Simulation summary

| Compound | System | Theory | Remark | Segregation energy, E_seg, with the solute at an interstitial site in bulk TiSi2 as reference (negative for attraction) [eV] |
|---|---|---|---|---|
| interstitial B at the metastable form of the coincidence interface of C54 TiSi2(001) with N-terminated TiN(111) | most stable interstitial site, one solute atom per 1.38 nm², matched at 7:19 surface cells, rotated by 4.2°, TiN strained by -3.1% and -3.6%, with a the shortest axis and c the longest | r2SCAN | not checked against measurements; an idealized interface, with no sites tried inside the TiN; the clean interface may be only metastable | -1.12 |